r²SCAN predicts that Cr<sub>31</sub>Sb [I-4m2] has a mean density of states in a window of roughly ±0.4 eV centred on E<sub>F</sub> of 0.757 states/eV per atom.
HISS predicts that ordered Cd<sub>0.6</sub>Zn<sub>0.4</sub>Se<sub>0.2</sub>Te<sub>0.8</sub> (100) [Imm2] (thickness t = 8.8 Å) has a theoretical smallest valence-to-conduction band gap at the same k-point of 2.530 eV.
PET-OMat-S (machine-learned potential) gives ordered Cd<sub>0.2</sub>Hg<sub>0.4</sub>Zn<sub>0.4</sub>S [R3m] a frequency of the lowest Γ-point optical mode (negative values denote imaginary frequencies) of 23.55 1/cm.
r²SCAN gives ordered Mg<sub>0.25</sub>Cd<sub>1.75</sub>Si [P-43m] an atomic volume of 22 Å³ per atom.
r²SCAN gives a 2D sheet of BaPbI an E<sub>vac</sub> − E<sub>VBM</sub> of 4.6 eV.
HSE predicts that HfPdNiAl (10-10) [P-3m1] (thickness t = 10.8 Å) has a mean density of states in a window of roughly ±0.2 eV centred on E<sub>F</sub> of 0.407 states/eV per atom.
GGA-PBEsol predicts that a substitutional P impurity at the C site (site 2 of 4) in ordered Si<sub>1.5</sub>Sn<sub>0.5</sub>C [P3m1] (1 out of 12) has a mean density of states in a window of roughly ±0.4 eV centred on E<sub>F</sub> of 0.113 states/eV per atom.
MACE-MPA-0 (machine-learned potential) predicts that MgSn2As2 [R-3m] has a second-order elastic constant C<sub>44</sub> of 22.07 GPa, a Hill-averaged Poisson ratio of 0.288, a polycrystalline longitudinal elastic wave velocity v<sub>l</sub> of 3.472 km/s, a transverse elastic wave velocity in the polycrystal of 1.893 km/s and a Debye temperature Θ<sub>D</sub> from the average sound velocity of 216.2 K.
HSE03 predicts that a neutral Al-on-Ti antisite (site 2 of 3) in Ti5TaAl2C4 [P-3m1] (48-atom cell) has a mean density of states in a window of roughly ±0.4 eV centred on E<sub>F</sub> of 0.287 states/eV per atom.
MS1 predicts that InGaTe<sub>3</sub> (100) [C2] (thickness t = 12.8 Å) has a theoretical bandgap of 0.3 eV.
HSE gives Sc<sub>3</sub>Cu (010) [Immm] (thickness t = 9.5 Å) (remark: doubtful: it includes the strain energy of another functional's geometry) a surface energy γ of 1.2 J/m2.
WC gives TaPt (110) [P4/mmm] (thickness t = 17.8 Å) a mean density of states in a window of roughly ±0.2 eV centred on E<sub>F</sub> of 0.707 states/eV per atom.
HSE predicts that PbIn<sub>2</sub>O<sub>4</sub> [Fd-3m] has a theoretical bandgap of 3.1 eV.
HSE gives Zr6N6TeS2 [P-31m] a formation energy of -1.7 eV atom⁻¹.
r²SCAN gives V<sub>2</sub>Ni<sub>3</sub> (100) [Cmcm] (thickness t = 6.3 Å) an E<sub>vac</sub> − E<sub>F</sub> of 4.5 eV.
N12 gives Fr<sub>3</sub>Cu<sub>3</sub>Sb<sub>2</sub> [R-3m] an atomic volume of 36 Å³ per atom.
GGA-PBEsol gives HNiOCl (11-20) [P6<sub>3</sub>mc] (thickness t = 8.3 Å) a largest local magnetic moment (spin contribution) of 1.536 μ_B.
HSE predicts that a substitutional N impurity at the O site (2-fold site) in MnSeO<sub>4</sub> [Pnma] (3.12% N-doped) (remark: not the ground state) has a lattice parameter a of 9.156 Å, a lattice constant b of 7.108 Å, a c lattice constant of 5.044 Å, an average distance from the dopant atom to the nearest neighboring atom of 1.674 Å and a relative change in volume per atom of -0.644 %.
r2SCAN+SOC gives ordered Ta<sub>0.2</sub>Nb<sub>0.8</sub>Mo (110) [P4/mmm] (thickness t = 4.5 Å) a mean density of states in a window of roughly ±0.2 eV centred on E<sub>F</sub> of 1.312 states/eV per atom.
HSE predicts that the neutral Rb vacancy in Rb<sub>2</sub>MnHgCl<sub>6</sub> [R-3] (supercell size: 30 atoms, reference: pure elements) (remark: not the ground state; doubtful: it includes the strain energy of another functional's geometry) has an E<sub>f</sub> of 5.1 eV.
r2SCAN+D3(BJ) gives ordered Si<sub>0.75</sub>Ge<sub>0.25</sub>SSe [P1] (remark: doubtful) a reciprocal of the direction-averaged inverse hole effective mass of 1.957 m0.
GGA-PBEsol gives the neutral O vacancy (next to 3 Bi) in AgBi<sub>2</sub>O<sub>3</sub>F [P2<sub>1</sub>/m] (supercell size: 28 atoms, reference: pure elements) an E<sub>f</sub> of 3.2 eV.
MS0 predicts that a substitutional Ta impurity at the Pt site in fluorite-type PtIn<sub>2</sub> (1 out of 8) has a ΔE<sub>sub</sub> of 4.3 eV.
GGA-PBEsol gives the (101) surface of Ca4SnP [P4/mmm] (16.4 Å film) an E<sub>vac</sub> − E<sub>F</sub> of 2.1 eV.
r²SCAN gives the neutral Se vacancy (site 1 of 3) in ordered CdS<sub>0.5</sub>Se<sub>0.5</sub> [Pmm2] (supercell of 32 atoms) an average displacement of first-nearest-neighbor atoms away from the defect site of -0.306 Å and a maximum atomic displacement in the host lattice of 0.826 Å.
r²SCAN predicts that Mo<sub>3</sub>Sb [Pm-3n] has a Hill-averaged Poisson ratio of 0.308, a polycrystalline longitudinal elastic wave velocity v<sub>l</sub> of 6.034 km/s, a transverse elastic wave velocity in the polycrystal of 3.178 km/s and a Debye temperature Θ<sub>D</sub> from the average sound velocity of 415.3 K.
HISS predicts that I substituting for At (2-fold site) in a sheet of LaAt3 (1 in 24) has a theoretical maximum gap around the Fermi energy of 2.928 eV and a theoretical gap between the highest occupied and lowest unoccupied levels of 2.928 eV.
TPSSh predicts that SrSnO<sub>3</sub> [Imma] has a theoretical maximum gap around the Fermi energy of 2.912 eV and a theoretical gap between the highest occupied and lowest unoccupied levels of 2.912 eV. Experiment gives SrSnO3 (Pnma) a band gap of 4.16 eV.
HSE gives the (10-10) surface of LaAu2AgAl2 [P-3m1] (11.5 Å film) a mean density of states in a window of roughly ±0.2 eV centred on E<sub>F</sub> of 0.470 states/eV per atom.
r²SCAN gives CaCdCu4O6 [Pmm2] an atomic volume of 12 Å³ per atom.
HSEsol gives the neutral Y vacancy (18-fold site) in Y<sub>3</sub>Cu<sub>9</sub>Al<sub>2</sub> [C2/m] (supercell of 28 atoms) a mean density of states in a window of roughly ±0.4 eV centred on E<sub>F</sub> of 0.419 states/eV per atom.
HSE predicts that Gd<sub>2</sub>AgZn (110) [P4/mmm] (thickness t = 7.6 Å) has an E<sub>vac</sub> − E<sub>F</sub> of 3.4 eV.